Simulation summary

Crystal  Case  Method  Remark  O-O bond length [Å]  Highest harmonic wavenumber of the defect's atoms, with the host held [cm-1]  Mean Bader charge of that O [e]
interstitial O in amorphous InGaZnO4  charge 0, as a peroxide ion, with O bonded to Zn at 1.97 Å, Zn at 2.02 Å, In at 2.52 Å, and O bonded to Ga at 1.92 Å, In at 2.23 Å  r2SCAN  a learned potential made the glass  1.458  933  -0.70